Simulation summary

Within detailed balance with unit sticking on optB88-vdW//rev-vdW-DF2, c-CH2CH2CH2CH2CHCH on Ti5Si3(0001) with mixed Si/Ti termination (remark: the same calculation in rev-vdW-DF2 missed its lab check on binding energies; the program warned about an electronic state) is found to have a log10 k_des(200 °C) in s⁻¹ of -0.5, a log10 k_des(300 °C) in s⁻¹ of 2.7 and a log10 k_des(400 °C) in s⁻¹ of 5.0.
Within detailed balance with unit sticking on RPBE//rev-vdW-DF2, adsorbed CH2CHCHCH2 on Al-terminated Ni2Al3(10-11) (remark: the same calculation in rev-vdW-DF2 missed its lab check on binding energies) is found to have a log10 k_des(200 °C) in s⁻¹ of 0.6, a log10 k_des(300 °C) in s⁻¹ of 3.6 and a log10 k_des(400 °C) in s⁻¹ of 5.7.
Within detailed balance with unit sticking on optB88-vdW//rev-vdW-DF2, HF on θ-CuAl2(101), Al/Cu termination (remark: the same calculation in rev-vdW-DF2 missed its lab check on binding energies) is found to have a log10 k_des(200 °C) in s⁻¹ of 11.4, a log10 k_des(300 °C) in s⁻¹ of 11.8 and a log10 k_des(400 °C) in s⁻¹ of 12.1.
Ir(EtCp)(cod) adsorbed on Ir(100) (cod: 1,5-cyclooctadiene) was studied in detailed balance with unit sticking on r2SCAN+rVV10//rev-vdW-DF2 (remark: the same calculation in rev-vdW-DF2 missed its lab check on binding energies), where its log10 k_des(200 °C) in s⁻¹ equals -5.4, its log10 k_des(300 °C) in s⁻¹ equals -1.3 and its log10 k_des(400 °C) in s⁻¹ equals 1.6.